Computed values

[RPBE//r²SCAN+rVV10] bare (110) face of molybdenum, reaction Al(iBu)3 → C12H26Al* + H* (by C-H scission; Al(iBu)3 = triisobutylaluminium), 1.54 nm² of surface per supercell (remark: not checked against measurements): ΔE, separated reactants → adsorbed products, annealed surface = -0.25 eV
[rev-vdW-DF2] surface dissociation of OH* to H* + O* on Ru(0001) precovered by oxygen (7.9 atoms nm⁻²), slab area 1.02 × 10⁻¹⁴ cm² per cell (remark: not checked against measurements): reaction energy with each species adsorbed separately = 0.10 eV